Task: estimate the r2SCAN meta-GGA result for the In-Pd pair (In on Cu's site and Pd on Cu's site) in Cu in Fm-3m, cubic (supercell, N_sites = 108) (remark: this method missed its lab check on indium's pairs in Cu and Ag).
Answer: maximum binding energy among the configurations examined (attraction positive) 0.088 eV